Computed values

- Na2TcI6 [#148], Se atom occupying an I lattice site (Se_{I}), 1 in 24: rVV10 DOS near EF (about ±0.4 eV) 0.774 states/eV per atom
- Y3Ag2In [#123]: HSE03 DOS near EF (about ±0.2 eV) 0.587 states/eV per atom
- Mg2Au3Ag2Hg2 [#8]: MACE-MPA-0 (machine-learned potential) compression modulus 77 GPa
- LuO2 [#12]: HSE06 unit-cell parameter a 6.771 angstrom, unit-cell parameter b 3.586 angstrom, c-axis length 6.061 angstrom, calculated density 9.387 g cm⁻³, mean nearest-neighbour distance 1.954 angstrom, β (conventional cell) 95.65 degrees